Compound  Symmetry  Case  Functional  Remark  Result
rhombohedral In2TeP  R-3m  Cl replacing P, 1 in every 7 substituted  r²SCAN  -  lattice constant a 4.151 Å; lattice constant c 20.53 Å; mean distance from the doped site to its 6 nearest neighbours 3.059 Å; change in volume per atom 2.428 %
tetragonal In5As4Sb  I-4m2  -  GGA-PBEsol  -  lattice constant a 4.366 Å; lattice constant c 30.69 Å
orthorhombic Ti3Mo5N8  Pmm2  H replacing N (site 4 of 4), with 6.25% hydrogen  r²SCAN  -  lattice constant a 2.873 Å; lattice constant b 11.16 Å; lattice constant c 4.937 Å; mean distance from the doped site to its 6 nearest neighbours 2.216 Å; change in volume per atom 0.155 %
GaAlN2  Cm  -  GGA-PBE  -  lattice constant a 16.48 Å; lattice constant b 3.172 Å; lattice constant c 5.139 Å
Ta4SeS  P4mm  -  GGA-PBEsol  -  lattice constant a 3.330 Å; lattice constant c 9.413 Å
trigonal Co2AlSi2  P-3m1  -  GGA-PBEsol  -  lattice constant a 3.895 Å; lattice constant c 4.583 Å; density 5.543 g/cm³; mean distance to the nearest neighbour 2.272 Å; shortest distance between two atoms 2.248 Å
HfZrO4  P-4m2  -  r²SCAN  -  lattice constant a 3.582 Å; lattice constant c 5.200 Å
trigonal Ga4PAs3  P3m1  In replacing Ga (site 3 of 4), 1 in every 16 substituted  GGA-PBE  -  lattice constant a 4.030 Å; lattice constant c 13.27 Å; mean distance from the doped site to its 4 nearest neighbours 2.582 Å; change in volume per atom 1.514 %
WIr3O8  Cmmm  -  GGA-PBE  -  lattice constant a 6.482 Å; lattice constant b 6.553 Å; lattice constant c 6.326 Å
rhombohedral MgZnTe2  R3m  Al replacing Zn, 1 in every 7 substituted  GGA-PBEsol  -  lattice constant a 4.453 Å; lattice constant c 21.71 Å; mean distance from the doped site to its 4 nearest neighbours 2.743 Å; change in volume per atom 1.468 %
rhombohedral PbCdSeTe  R3m  Sb replacing Te, at a (0001) biaxial strain of +3% (ordered structure's axes), site fraction 1/7  GGA-PBEsol  -  lattice constant a 4.401 Å; lattice constant c 20.04 Å; mean distance from the doped site to its 6 nearest neighbours 3.063 Å; change in volume per atom -0.700 %
tetragonal cesium silver antimony iodide (Cs2AgSbI6)  P4/mmm  -  GGA-PBEsol  -  lattice constant a 5.895 Å; lattice constant c 12.06 Å; density 4.979 g/cm³; mean distance to the nearest neighbour 3.148 Å; mean distance from Cs to its 12 nearest neighbours 4.217 Å
TaNb2V2N5  P3m1  Cr substituting for V (site 2 of 2), 16.7% Cr  GGA-PBEsol  doubtful  lattice constant a 2.857 Å; lattice constant c 13.81 Å; mean distance from the doped site to its 6 nearest neighbours 2.088 Å; change in volume per atom -0.335 %
rhombohedral iron palladium (FePd)  R-3m  -  GGA-PBE  -  lattice constant a 2.715 Å; lattice constant c 13.06 Å; density 9.696 g/cm³; mean distance to the nearest neighbour 2.682 Å; shortest distance between two atoms 2.682 Å
cubic lead metasilicate (PbSiO3)  Pm-3m  F replacing O, 1 in every 24 substituted  GGA-PBE  -  lattice constant a 3.779 Å; mean distance from the doped site to its 2 nearest neighbours 2.114 Å; change in volume per atom 2.939 %
monoclinic TiNb2TaC4  P2/m  -  r²SCAN  -  lattice constant a 5.432 Å; lattice constant b 3.142 Å; lattice constant c 5.445 Å